First-principles data

compound; space group; method; remark; formation energy from the elements [eV per atom]
H₃PSe₄; Cm, #8; r2SCAN+D3(BJ); -; 0.00
Ti3SiC; Cmcm; optB88-vdW; doubtful: it includes the strain energy of another functional's geometry; -0.83
HgCaBaP₂; Cmc2₁, #36; DFT (PBEsol); -; -0.92
Pd₂Co₃Ge₃; P3m1, #156; MACE-MPA-0 (machine-learned potential); -; -0.01
Fe₄MnTi; F4̄3m, #216; RPA@PBEsol; doubtful: it includes the strain energy of another functional's geometry; -0.13
InAuSe₂; R3̄m, #166; DFT (PBEsol); -; -0.25
YLaGeN₂O₂; P3m1, #156; rSCAN; doubtful: it includes the strain energy of another functional's geometry; -1.91
Mg₂CdTi; P4/mmm, #123; BEEF-vdW; -; 0.07
Cs4Au2AsSb; Amm2; DFT (PBEsol); -; -0.49
GaPbNb₄C₂; P6̄m2, #187; r2SCAN meta-GGA; -; -0.50
InY₄S₃; I4/mmm, #139; r2SCAN meta-GGA; -; -1.83
RbKNaSb; P-3m1; HSE06 hybrid DFT; -; -0.49
PbAlNb₆; Pm3̄, #200; PET-MAD-S 1.6 (machine-learned potential); -; -0.11
Be2STe; Pmc21; DFT (PBEsol); -; -0.66
Ir4As4Te3Se; R3; HSE06 hybrid DFT; -; -0.66
Bi₂SnZn; Pmmn, #59; optB88-vdW; doubtful: it includes the strain energy of another functional's geometry; 0.16